DFT results

Task: estimate the rev-vdW-DF2//r2SCAN+rVV10 result for the reaction Al(Me2amd)* + F* + H(Me2amd)(g) → Al(Me2amd)2* + HF(g) (Me2amd = N,N'-dimethylacetamidinate) at a top Al atom (originally bonded to 3 F and 3 O) on fluorinated α-Al2O3(0001) with 10.2 F/nm² (in a rebuilt form of the surface, 1.37 nm² cell) (remark: not checked against measurements; the surface has many rebuilt forms, and lower ones may exist).
Answer: energy change on ligand uptake 0.08 eV